Ga2BP3(11-20) slab (P3m1), 3.6 Å thick film by HISS -> calculated band gap 2.8 eV
YLuO3(0001) slab (R-3), 19.8 Å thick film by DFT-PBEsol -> surface energy 1.5 J/m2
2H-NbS2, Zn replacing Nb, 1 out of 8 by HSE06+D3(BJ) (remark: doubtful: the cells may differ in a second way, such as a distortion that only some of them made, so their differences needn't come from the stated change) -> density of states within about 0.4 eV of the Fermi level 0.415 states/eV per atom
CsScS2 (R-3m), Pb replacing Sc, 1 out of 7 by WC -> net spin moment of the cell 0.981 μB, largest spin moment on one atom 0.132 μB
ZrTiCoPd, thin film exposing the (110) face, around 8 Å in thickness, indices relative to the ordered structure's axes by SCAN+rVV10 -> work function 4.0 eV
K4Ca4AsP3 (I4mm) by DFT (r2SCAN) -> volume 32 Å³/atom
Fe5Ni6Ga (C2/m) by DFT-PBEsol -> net moment 1.3 μB/atom
ZrW2MoN2 (P4mm), (110) surface, 6.4 Å film by optPBE-vdW (remark: doubtful: it includes the strain energy of another functional's geometry) -> surface energy 1.9 J/m2
LiInI4O12, Sn substituting for I (site 2 of 2) in a sheet, 1 in 8 by DFT-PBEsol -> net spin moment of the cell 1 μB, largest spin moment on one atom 0.493 μB
CdHfF6, thin film exposing the (001) face, roughly 8 Å in thickness, outermost F sites occupied by Br by optPBE-vdW -> ionization energy 7.8 eV
KNaPdSe2(1 1 0) slab (Cmc21), 3.6 Å thick film by WC (remark: doubtful: it includes the strain energy of another functional's geometry) -> surface energy 0.6 J/m2
YHfSb (P4/nmm) by DFT-PBEsol -> bulk modulus 93 GPa
Cd2SSe (I-42d), (110) surface, 6.3 Å film by vdW-DF-cx (remark: doubtful: it includes the strain energy of another functional's geometry) -> surface energy 0.5 J/m2
Ru3PtGa4 (R-3m) by hybrid DFT (HSE06) -> calculated band gap 0.0 eV
In2Al3Sb5 (I-4m2) by DFT (r2SCAN) -> hole mass (harmonic mean over directions) 0.147 m_e
TiO2 (Pnma), (001) surface, 9.0 Å film by MACE-MPA-0 (machine-learned potential) (remark: doubtful) -> surface energy 0.8 J/m2; vs observed: TiO2 (rutile, P42/mnm): mean surface energy 2.2 J/m² (calorimetry)